{"formula": "isolated neutral P–Cd atom pair", "case": "lowest electronic state found, classical scattering by the repulsive part of the potential, by centre-of-mass energy", "xc": "scalar-relativistic Hartree-Fock", "remark": "not checked against measurements", "momentum-transfer cross section (at 100 eV) [Å²]": 3.87, "momentum-transfer cross section (at 300 eV) [Å²]": 2.36, "momentum-transfer cross section (at 1000 eV) [Å²]": 1.24, "momentum-transfer cross section (at 3000 eV) [Å²]": 0.593}
{"formula": "isolated neutral He–Os atom pair", "case": "lowest electronic state found, classical scattering by the repulsive part of the potential, by centre-of-mass energy", "xc": "scalar-relativistic Hartree-Fock", "remark": "not checked against measurements", "momentum-transfer cross section (at 100 eV) [Å²]": 1.71, "momentum-transfer cross section (at 300 eV) [Å²]": 0.910, "momentum-transfer cross section (at 1000 eV) [Å²]": 0.396, "momentum-transfer cross section (at 3000 eV) [Å²]": 0.159}
{"formula": "isolated neutral Ga–Tl atom pair", "case": "lowest electronic state found, classical scattering by the repulsive part of the potential, by centre-of-mass energy", "xc": "scalar-relativistic MP2", "remark": "not checked against measurements", "momentum-transfer cross section (at 100 eV) [Å²]": 4.82, "momentum-transfer cross section (at 300 eV) [Å²]": 3.15}
{"formula": "isolated neutral Cl–Tc atom pair", "case": "lowest electronic state found, classical scattering by the repulsive part of the potential, by centre-of-mass energy", "xc": "scalar-relativistic CCSD(T)", "remark": "not checked against measurements", "momentum-transfer cross section (at 100 eV) [Å²]": 3.83, "momentum-transfer cross section (at 300 eV) [Å²]": 2.38, "momentum-transfer cross section (at 1000 eV) [Å²]": 1.23, "momentum-transfer cross section (at 3000 eV) [Å²]": 0.595}